First-principles data

SevenNet-l3i5+D3(BJ) (machine-learned potential) run on lithium strontium arsenide (LiSrAs) (P63/mmc) finished: bulk modulus = 45 GPa